{"formula": "Cd2 Se1 Te3 Zn2", "sg": "R3m, No. 160", "xc": "Stillinger-Weber (force field)", "remark": "doubtful: the cell and its end members may not have kept one structure", "mixing energy relative to CdZnTe2 and CdZnSe2 in the R3m structure [meV atom⁻¹]": 40.89}